DFT results

formula & space group & system & method & remark & common logarithm of the vacancy content per matrix atom that puts half of the Ar in Ar–vacancy complexes at 100 °C & common logarithm of the vacancy content per matrix atom that puts half of the Ar in Ar–vacancy complexes at 400 °C & common logarithm of the vacancy content per matrix atom that puts half of the Ar in Ar–vacancy complexes at 800 °C \\
\hline
cubic AlCo & Pm-3m & Ar bound to the Co vacancy & PBEsol on rescaled r2SCAN geometries & not checked against measurements; run without spin, though r2SCAN would give the crystal moments; the small cell strains the interstitial, raising its energy & -68.8 & -38.1 & -23.9 \\